First-principles data

At the r2SCAN level, the point defect As_Se in CsHg2InSe4 [#23] (1 in 16) shows a substitution energy E_sub of 1.70 eV.

At the PET-OMat-S (machine-learned potential) level, Co substituting for Rh in LaRhIn2 [Cmcm] (1 in 8) shows a substitution energy E_sub of 1.30 eV.

According to rVV10, the point defect As_Se (site 4 of 4) in ordered In0.375Ga0.625Te0.5Se0.5 [#6] (1 in 8) has a substitution energy E_sub of 1.09 eV.

According to r2SCAN, the point defect In_Al (site 3 of 4) in TiNi2Al5 [#10] (1 in 20) has a substitution energy E_sub of 1.00 eV.

At the AM05 level, the point defect N_O (site 4 of 4) in YScTa2O8 [#5] (1 in 16) (remark: doubtful: it includes the strain energy of another functional's geometry) shows a substitution energy E_sub of 5.15 eV.

According to r2SCAN, vanadium replacing W in WRh3 [#194] (1 in 6) has a substitution energy E_sub of -0.64 eV.

According to PBEsol, the point defect Zr_V (15-fold site) in V6Cr7 [#166] (1 in 24) has a substitution energy E_sub of 0.38 eV.

According to PBEsol, the point defect Ru_Co in CaCo2SiP [#107] (1 in 10) has a substitution energy E_sub of -0.05 eV.

According to r2SCAN, the point defect Pt_Co in Nb2Fe3Co [#166] (1 in 4) has a substitution energy E_sub of -0.67 eV.

According to r2SCAN, the point defect Cd_Au in purple plague (AuAl2) [#225] (1 in 8) has a substitution energy E_sub of 2.18 eV.

At the AM05 level, the point defect Lu_Ta in Ta2Si [#140] (1 in 16) (remark: doubtful: it includes the strain energy of another functional's geometry) shows a substitution energy E_sub of 0.61 eV.

At the r2SCAN level, the point defect Pd_Ge in GeSb2Te4 [#160] (1 in 7) (remark: doubtful: it includes the strain energy of another functional's geometry) shows a substitution energy E_sub of 0.30 eV.

According to PBEsol, the point defect Nb_Zr in ZrPd6In [#123] (1 in 4) has a substitution energy E_sub of 1.33 eV.

According to HSE06, the point defect Mg_Na in Na2CS3 [#15] (1 in 12) (remark: doubtful: it includes the strain energy of another functional's geometry) has a substitution energy E_sub of 0.66 eV.

At the HSE06 level, the point defect Ga_Al (14-fold site) in IrCuAl2 [#67] (1 in 24) shows a substitution energy E_sub of 0.72 eV.

According to HSE06, Al substituting for Pb (next to 6 Te) in Pb3Sn3SeTe5 [P2/m] (1 in 6) (remark: doubtful: it includes the strain energy of another functional's geometry) has a substitution energy E_sub of 0.79 eV.